Computed values

We ran r2SCAN+rVV10 on a free-standing (112) film of 8 cation layers cut from tetragonal (P42/nmc) ZrO2 (indexed on a 3.6 × 3.6 × 5.2 Å cell, at +1.5% biaxial strain, bare) (remark: not checked against measurements; it may have no barrier to the lower form; only metastable) and found that its mean cation Bader charge in cation layer 1 (counted from the surface, mean of both faces) is 2.59 e, its mean cation Bader charge in cation layer 2 (counted from the surface, mean of both faces) is 2.65 e, its mean cation Bader charge in cation layer 3 (counted from the surface, mean of both faces) is 2.69 e and its mean cation Bader charge in cation layer 4 (counted from the surface, mean of both faces) is 2.69 e. When a free-standing (011) film of 10 cation layers cut from monoclinic (P21/c) Hf0.5Zr0.5O2 (Hf and Zr in alternate planes, bare) is calculated with r2SCAN+rVV10 (remark: not checked against measurements), the mean cation Bader charge in cation layer 1 (counted from the surface, mean of both faces) is 2.59 e, the mean cation Bader charge in cation layer 2 (counted from the surface, mean of both faces) is 2.65 e, the mean cation Bader charge in cation layer 3 (counted from the surface, mean of both faces) is 2.66 e, the mean cation Bader charge in cation layer 4 (counted from the surface, mean of both faces) is 2.66 e and the mean cation Bader charge in cation layer 5 (counted from the surface, mean of both faces) is 2.66 e. We ran r2SCAN+rVV10 on a substrate-free HfO$_{2}$ film with a thickness of 5 cation layers, cut parallel to the (100) plane of the polar Pca21 crystal (c as the polar axis, unpassivated) (remark: not checked against measurements) and found that its mean cation Bader charge in cation layer 1 (counted from the surface, mean of both faces) is 2.58 e, its mean cation Bader charge in cation layer 2 (counted from the surface, mean of both faces) is 2.65 e and its mean cation Bader charge in cation layer 3 (counted from the surface, mean of both faces) is 2.66 e.